First-principles data

We ran DFT (r2SCAN) on beryllium in place of an tungsten atom in amorphous Ta<sub>40</sub>W<sub>35</sub>Si<sub>25</sub> (mean over sites) (remark: not checked against measurements; a learned potential made the glass; only 2 sites gave a value) and found that its substitution energy (against bulk Be and bulk W) is 0.17 eV. We ran DFT (LDA) on a bilayer of PtSSe (Se-Pt-S from the bottom) on PtSSe (S-Pt-Se from the bottom) in AbC AbC stacking (sites lettered from the bottom, anions in capitals) (remark: not checked against measurements) and found that its valence band maximum relative to the vacuum above is -5.811 eV and its conduction band minimum relative to the vacuum above is -5.261 eV. We ran rev-vdW-DF2 with HSE06 band edges on an O atom occupying an As lattice site in Al<sub>2</sub>SbAs in P-4m2 (an ordered alloy, with the pure elements as reservoirs) (remark: not checked against measurements) and found that its formation energy with Fermi level in mid gap is -1.65 eV and its most stable charge with Fermi level in mid gap is -1 e. When a wurtzite-type Zn<sub>0.67</sub>Mg<sub>0.33</sub>O(0001) capacitor with Ti-terminated TiC(111) electrodes at zero bias (8 cation planes thick, ordered alloy with zigzag chains of the rarer cation, rock-salt TiC strained to fit the film, single domain) is calculated with RPBE on r²SCAN+rVV10 geometries (remark: the same calculation in HSE06 missed its lab check; the electrode is strained by up to 6.1%; an interface reacted; carriers spilled into the film in r2SCAN+rVV10, so barriers and fields reflect a pinned band edge, not the interface), the electron barrier (interface that the polarization points away from) is -0.96 eV, the electron barrier (interface that the polarization points toward) is 0.09 eV, the hole barrier (interface that the polarization points away from) is 2.77 eV and the hole barrier (interface that the polarization points toward) is 1.72 eV. We ran HSE06-D3(BJ)//r²SCAN+rVV10 on the etch step (*Si)SiCl3 + H2O(g) → *SiH + SiCl3(OH)(g) (H2O breaking the last Si-Si back bond; once the site has reacted with 2 Cl2) on Si(100)-(2×1), with one Cl on each dimer atom (1.18 nm² cell) (remark: includes the strain of a crowded layer; its k-points omit Γ, so the gap may be too wide) and found that its calculated gap of the thin slab with its surface states (before the step) is 2.12 eV, its highest occupied level of the slab (before the step, relative to vacuum) is -6.62 eV and its lowest unoccupied level of the slab (before the step, relative to vacuum) is -4.51 eV. When one impact of a neutral 50 eV Ar atom on pristine (100)-oriented Si<sub>0.5</sub>Ge<sub>0.5</sub> surface with p(2×2)-ordered asymmetric dimers (incident along the normal, on a line that passes 0.80 Å from Ge at the top and 1.81 Å from Ge 1.5 Å below the top, slab at 0 K, depths below the host's highest atom, negative above it) is calculated with r²SCAN molecular dynamics (remark: one trajectory, not a mean), the gain in potential energy (at 0.8 fs) is 0.01 eV, the gain in potential energy (at 5 fs) is 0.13 eV, the gain in potential energy (at 9.2 fs) is 0.88 eV, the gain in potential energy (at 13.5 fs) is 3.88 eV, the gain in potential energy (at 18 fs) is 15.43 eV and the gain in potential energy (at 20.2 fs) is 21.71 eV. When a surface Hf atom (bonded to 4 O, and to 2 C of the adsorbate; 0.8 Å below the adsorbate-free surface's top heavy atom) beside intact adsorbed RuCp2 on pristine (001) facet of m-HfO<sub>2</sub> (coverage 0.95 per nm²) is calculated with r²SCAN on r²SCAN+rVV10 geometries (remark: the surface is metastable, as it has a lower form; a bond of the surface opens), the Bader charge of Hf (ground state) is 2.51 e. We ran PBEsol (partly with r²SCAN force constants) + T-matrix and Boltzmann transport on a S atom occupying a N lattice site in β-Si<sub>3</sub>N<sub>4</sub> (2c (on the threefold axis) N site, charge -1, no free-carrier scattering, 1e20 defects/cm³) (remark: the same calculation in r2SCAN missed its lab check on dopants that give free carriers; this method makes the pure crystal's conductivity far too high) and found that its mean phonon-defect scattering rate from the mass change alone (2 THz) is 0.068 ns⁻¹, its mean phonon-defect scattering rate from the mass change alone (3 THz) is 0.44 ns⁻¹, its mean phonon-defect scattering rate from the mass change alone (4 THz) is 1.0 ns⁻¹, its mean phonon-defect scattering rate from the mass change alone (6 THz) is 14 ns⁻¹, its mean phonon-defect scattering rate from the mass change alone (8 THz) is 39 ns⁻¹ and its mean phonon-defect scattering rate from the mass change alone (12 THz) is 27 ns⁻¹. When randomly placed Mg atoms on W sites in W in Im-3m (3.0 per 100 lattice sites) is calculated with r²SCAN on PBEsol geometries, the rough share of the projected density of states at the Fermi level (on W) is 100 % and the rough share of the projected density of states at the Fermi level (on Mg) is 0.0 %. When fcc Al symmetric tilt Σ5 (310)/[001] GB with F solute (one solute atom per 1.01 nm²) is calculated with DFT (r2SCAN) (remark: only its sign was checked against measurements), the Rice-Wang change in the work of separation per solute atom (negative if embrittling) (solute left where the cleavage finds it) is -1.17 eV and the change in the work of separation per area (solute left where the cleavage finds it) is -0.19 J/m². When a Ga atom (bonded to 5 O at 1.88 to 1.98 Å) in amorphous In-Ga-Zn oxide (In:Ga:Zn = 1:4:1) (defect-free, quenched sample 3) is calculated with DFT (r2SCAN) (remark: such values missed their lab check; a learned potential made the glass), the quadrupole coupling C_Q of ⁷¹Ga is -10.8 MHz and the field-gradient asymmetry η is 0.67. We ran DFT (r2SCAN) on the substitutional-interstitial Ni-C pair (Ni on the Cu site) in Cu in Fm-3m (108-site supercell, 1.78 Å apart, sharing 4 host neighbours, C beside 5 Cu) and found that its shortest C-Cu distance is 1.91 Å. When the aqueous cleavage of the Si-C bond of SiF3-C≡CH (a cluster model of a low-k film, as made or after a plasma) by OH⁻ (3 further explicit waters, etchant at 1 mol/L, an alternative to the lowest path found, associative path) is calculated with ωB97M-V/C-PCM//B3LYP-D4 (remark: this method missed its lab check; rough, as a constrained structure stands in for a saddle), the Gibbs energy barrier at 25 °C (largest rise from the reactants or any minimum reached first) is 83.4 kJ/mol. When a Rh atom occupying a Mg lattice site in MgZnO<sub>2</sub> in Pmc2<sub>1</sub> (an ordered alloy, with the pure elements as reservoirs) is calculated with r²SCAN with HSE06 band edges (remark: not checked against measurements), the formation energy with Fermi level in mid gap is 6.32 eV and the most stable charge with Fermi level in mid gap is 1 e. When a Sr atom occupying an Al lattice site in In<sub>3</sub>AlAs<sub>4</sub> in P-43m (an ordered alloy) is calculated with hybrid DFT (HSE06) (remark: spin-orbit coupling matters here, and is left out; not checked against measurements), the transition level above valence band (0/-1) is 0.30 eV and the transition level below conduction band (0/-1) is 0.74 eV. When the gas-phase protolysis Ru(dmpd)2 + HI → Ru(dmpd)I + Hdmpd (Hdmpd: 2,4-dimethyl-1,3-pentadiene, dmpd: 2,4-dimethylpentadienyl) is calculated with ωB97X-D3(BJ), the reaction entropy at 298 K and 1 bar is 97.4 J/(mol K) and the zero-point contribution to the reaction enthalpy is 6.4 kJ/mol. We ran rev-vdW-DF2 on the reaction NiCp(NO)* → Ni(Cp)* + NO* on Ni/Si-terminated NiSi(111) precovered with 5.2 CH3 per nm² (1.16 nm² cell) (remark: this method missed its lab check on clean surfaces' barriers; the layer rearranges into a higher form than its reference, and a lower one may exist) and found that its energy of the transition state relative to the gas-phase reactant is -0.45 eV and its energy of the transition state less that on the clean surface, both relative to the gas is 2.05 eV. When an In atom (bonded to 5 O; to 6 O without the defect; 2.38 Å from the defect) at an O vacancy (charge 0; the missing O was bonded to 3 In and 2 Zn; nearest metals Zn at 1.6 Å, In at 1.9 Å, In at 2.4 Å, Zn at 2.4 Å and In at 2.7 Å) in a-InZnO (In:Zn = 1:2) is calculated with DFT (r2SCAN) (remark: not checked against measurements; a learned potential made the glass; includes a lasting rearrangement of the glass; with the core hole its sign may differ), the initial-state In 1s binding-energy shift (relative to its element's mean in the defect-free film) is 0.15 eV and the initial-state In 1s binding-energy shift (relative to the same atom without the defect) is 0.24 eV. We ran RPBE + a Boltzmann size-effect model on Lu<sub>2</sub>Au<sub>2</sub>In in P4/mbm ((001) top surface, current along [100], single crystal with fully diffuse surfaces) (remark: not checked against measurements; its bulk resistivity comes from a calculation that missed its lab check; the phonons aren't converged; the lattice has imaginary phonons at 295 K in one or more functionals) and found that its square-wire resistivity at 295 K (5 nm wide) is 89.4 μΩ cm, its square-wire resistivity at 295 K (10 nm wide) is 71.9 μΩ cm and its square-wire resistivity at 295 K (20 nm wide) is 63.2 μΩ cm. When a B interstitial in zinc-blende AlAs (in the growth that favours it most, with chemical potentials relative to the elements of -0.05 eV for B) is calculated with r²SCAN with HSE06 band edges (remark: a lower state may be missing; not checked against measurements), the formation energy with Fermi level at valence band top (charge -2) is 8.53 eV and the formation energy with Fermi level at valence band top (charge -3) is 10.96 eV. When the gas-phase dissociative electron attachment e⁻ + Sb(NHMe)3 → Sb(NHMe)2 + NHMe⁻ is calculated with r²SCAN-D4//ωB97X-D3(BJ) (remark: not checked against measurements), the thermochemical threshold energy at 0 K is 2.13 eV. We ran DFT (r2SCAN) on the 11 non-hydroxyl O atoms (those within 4 Å of the defect) at interstitial H (charge -1; as a hydroxyl; nearest metals Zn at 2.5 Å, Zn at 2.6 Å, Zn at 2.6 Å, In at 2.7 Å and In at 2.8 Å) in a-InZnO (In:Zn = 2:1) (remark: not checked against measurements; a learned potential made the glass; it may ionize in a larger cell; metals trap two of the electrons, and in HSE06 such forms are almost never as stable as charge +1; without the cell's charged background, about 0.2 eV higher per unit of positive charge) and found that its mean initial-state O 1s binding-energy shift (relative to the same atoms without the defect) is -0.10 eV. We ran DFT (PBEsol) on one adsorbed molybdenum atom at a step with a triangular microfacet (B type) on the (0001) surface of rhenium (remark: the same calculation in r2SCAN+rVV10 missed its lab check on barriers) and found that its hopping barrier on the upper terrace is 0.345 eV, its hopping barrier along the step's foot is 0.299 eV, its barrier for descending the step by a hop, from its upper edge is 1.423 eV, its Ehrlich-Schwoebel barrier by a hop (descent saddle less terrace saddle) is 1.116 eV, its barrier for descending the step by exchange, from its upper edge is 0.910 eV and its Ehrlich-Schwoebel barrier by exchange (descent saddle less terrace saddle) is 0.603 eV. When Cd on Ge's site in diamond-cubic Ge in Fd-3m (at the measured lattice, charge -1, spin 1/2, about Cs symmetry, nucleus: Ge with 4 Ge at 2.43 to 2.46 Å, 6.28 Å from the atom with the most spin) is calculated with PBEsol on HSE06 geometries (remark: probably depends on the cell's size; sensitive to the k-mesh; the isotropic part lacks core polarization), the isotropic ⁷³Ge hyperfine coupling a is -1.62 MHz and the axial ⁷³Ge hyperfine coupling b (A∥ = a + 2b) is -0.84 MHz. When a C atom (in C12H14O3Y; bonded to H, O, 2 C and Y) of the adsorbed product of the step O-Y(MeCp)2* + O3 → O-Y(MeCp)(MeCpO3)* (earlier: Y(MeCp)3 binds at O-H and loses MeCp as MeCpH) on α-cristobalite SiO<sub>2</sub>(101) surface with 4.9 single silanol groups per nm² (coverage 0.61 per nm²) is calculated with HSE06 ΔSCF on r²SCAN+rVV10 geometries (remark: not checked against measurements; the product may have lower forms), the core-level C 1s binding-energy shift (relative to C bonded to H, 2 C and Y in gaseous Y(MeCp)3, C-C 1.41 Å, C-Y 2.72 Å) is 2.36 eV. We ran RPBE//r²SCAN+rVV10 on the reaction Mg* + 2 Cl* + 2 Htfac(g) → Mg vacancy + Mg(tfac)2(g) + 2 HCl(g) (tfac = trifluoroacetylacetonate) at a top Mg atom (originally bonded to 5 Cl) on (10-14) facet of MgCl<sub>2</sub> (1.56 nm² cell) (remark: r2SCAN+rVV10 missed its lab check on which materials etch) and found that its overall reaction energy per atom removed is 1.03 eV. We ran r²SCAN with HSE06 band edges on a Gd atom occupying a Mg lattice site in MgZn<sub>7</sub>Se<sub>8</sub> in F-43m (an ordered alloy, with the pure elements as reservoirs) (remark: the guest's 4f shell is frozen; not checked against measurements) and found that its formation energy with Fermi level in mid gap is -0.66 eV and its most stable charge with Fermi level in mid gap is 1 e. We ran DFT (r2SCAN) on S on Si's site in 4H-SiC in P63mc (4H polytype, charge +2, C3v symmetry, atom: the defect's S, with 4 C as neighbours) and found that its single-atom (Einstein) wavenumber (stiffest axis, with all other atoms held) is 486 cm-1, its single-atom (Einstein) wavenumber (middle axis, with all other atoms held) is 484 cm-1 and its single-atom (Einstein) wavenumber (softest axis, with all other atoms held) is 482 cm-1. We ran r²SCAN+rVV10 on the ligand transfer F* + TiCl4 → Cl* + TiFCl3, which hands Cl to a top Sn atom (originally bonded to 6 F; already with 1 Cl in place of as many F) on (001) facet of SnF<sub>4</sub> (1.65 nm² cell) (remark: not checked against measurements) and found that its adsorption energy before reaction (negative if bound) is -0.42 eV, its reaction energy (from the separated reactants to the adsorbed products, before desorption) is 0.21 eV and its reaction energy (from the separated reactants to the separated products, in the surface's lowest form found) is 0.42 eV. We ran LAK on r²SCAN geometries on an In atom (bonded to 6 O; 3.81 Å from the defect) at an O vacancy (charge +2; the missing O was bonded to 2 In and 2 Zn; nearest metals Zn at 2.2 Å, In at 2.3 Å, In at 2.5 Å, Zn at 2.5 Å and In at 3.4 Å) in amorphous 10:1:1 indium-gallium-zinc oxide (remark: such values missed their lab check, which had only other elements; a learned potential made the glass; the sign means little, as η is near 1) and found that its quadrupole coupling C_Q of ¹¹⁵In is -199 MHz. We ran DFT (PBEsol) on the band of the symmetric Ru-N stretch of N bonded to two C and two Ru (mixed with the motion of the slab's own bonds; one mode per cell) at the reacting site before the step NMe2* → MeN=CH2* + H* (earlier: NMe2 is adsorbed alone) on pristine Ru(0001) (1.0 nm² cell) (remark: not checked against measurements) and found that its infrared intensity (per cell, field normal to the surface) is 1.3 km/mol. When an O atom (bonded to 2 Ga and 1 Zn; 2.65 Å from the defect) at interstitial H (charge -1; as a hydroxyl; nearest metals Zn at 2.5 Å, Ga at 2.5 Å, Zn at 2.6 Å, Ga at 2.7 Å and Zn at 2.8 Å) in a-GaZnO (Ga:Zn = 1:2) is calculated with DFT (r2SCAN) (remark: such values missed their lab check; a learned potential made the glass; it may ionize in a larger cell; metals trap two of the electrons, and in HSE06 such forms are almost never as stable as charge +1), the quadrupole coupling C_Q of ¹⁷O is 4.95 MHz and the field-gradient asymmetry η is 0.24.